Calculated properties

With PBEsol ΔSCF on r2SCAN+rVV10 geometries, we obtain for a C atom (bonded to 2 H and 2 C) of intact adsorbed EtCOOH on bare Ru(0001) (coverage 0.99 per nm²) (remark: not checked against measurements; the hole is probably overscreened in this small cell; a charge-transfer final state, so the main line may lie higher) a core-level C 1s binding-energy shift (relative to C bonded to 2 H and 2 C in gaseous EtCOOH, after adding the adsorbate-free surface's work function) of -0.51 eV.
Calculations on the reaction [C4H9S]* + TaCl5 → Cl* + [C4H9S]TaCl4* at a full inhibitor layer of butanethiol (bound by BuSH → C4H9S* + ½ H2; 5.9 per nm²), less one molecule per cell, on pristine Mo(110) (1.54 nm² periodic slab model) with rev-vdW-DF2//r2SCAN+rVV10 (remark: not checked against measurements; other bonds change too; the separated products may be too high) yield an overall reaction energy, separated reactants to separated products of 1.39 eV.
Calculations on the aqueous cleavage of the Si-O bond of Si(OH)3-OCH3 (a cluster model of deposited SiO2) by OH⁻ (associative attack at 1 molar etchant, with 3 more water molecules included explicitly) with ωB97M-V/SMD//B3LYP-D4 (remark: this method missed its lab check) yield a gas-phase electronic energy component of the Gibbs free energy of activation at 25 °C of 48.7 kJ mol⁻¹, an implicit solvation contribution to the free energy barrier at 25 °C of 2.1 kJ mol⁻¹, a zero-point correction to the Gibbs free energy barrier at 25 °C of -5.4 kJ mol⁻¹, a thermal enthalpy term ΔH‡_therm of the Gibbs energy of activation at 25 °C of -1.9 kJ mol⁻¹ and a −TΔS‡ at 25 °C of 4.0 kJ mol⁻¹.
With rev-vdW-DF2//r2SCAN+rVV10, we obtain for the etch step (*Si)SiF3 + HF(g) + H2O(g) → *SiH + H2O(g) + SiF4(g) (HF breaking the last Si-Si back bond, with H2O as the proton's relay; once the site has reacted with 2 HF) on Si0.5Ge0.5(100)(2×1) with two H per dimer (one on each atom) (cleaving the 2.33 Å bond of the Si initially bound to F (1.58, 1.59, 1.59 Å) and a second Si (2.33 Å), 1.22 nm² slab cell) (remark: r2SCAN+rVV10 missed its lab check on barriers; a higher saddle may lie on the way; may include the relief of strain in an etched pit; one random arrangement of the alloy; the saddle covers only a later part of the step; the saddle covers only part of the step) a reverse barrier from the adsorbed products of 2.40 eV.
Calculations on an O atom (bonded to Si and Cl of the surface) of reacted atomic O (turned into ClO (with Cl from the slab, on Si)) on α-cristobalite SiO2(101) slab with a surface Cl density of 4.9 atoms/nm² (at a coverage of 0.61/nm²) with r2SCAN ΔSCF on r2SCAN+rVV10 geometries (remark: not checked against measurements; other products may be lower; less sure, as electrons probably drifted into a level that the hole pulls down) yield an O 1s chemical shift referenced to the oxygen atom bonded to 2 H in the free H2O molecule of -0.56 eV and a screening contribution to the O 1s binding energy shift with respect to O bound to 2 H atoms in gaseous H2O of -2.78 eV.
With HSE06 on r2SCAN geometries, we obtain for an O atom (bonded to 2 In and 2 Zn at 2.00 to 2.35 Å) in InGaZnO4 (amorphous, low density, 5.53 g/cm³) (quenched sample no. 1, free of defects) (remark: such values missed their lab check; a learned potential made the glass; the sign means little, as η is near 1) a ¹⁷O quadrupole coupling C_Q (eQV_zz/h) of 2.18 MHz.
Calculations on an O vacancy with added H near the interface of amorphous Al2O3 on bixbyite In2O3(001) (0.0 Å into the bixbyite In2O3 from interface 1) with HISS (remark: one site in one model; shallow levels aren't counted; the passivant doesn't stay bonded at the defect; a nearby site is lower; a lower state of another sort isn't counted) yield a q_stable (EF = E_VBM of bixbyite In2O3) of 3 e and a thermodynamically stable charge state q at EF = Ec of bixbyite In2O3 of 1 e.
With ωB97M-V//ωB97X-D3(BJ), we obtain for Cl⁺ fragment ion production via e⁻ + TaCl2Br → TaClBr + Cl⁺ + 2e⁻ in the gas phase (remark: not checked against measurements; a ground state's spin is unsure) an Eth (thermochemical, 0 K) of 17.78 eV.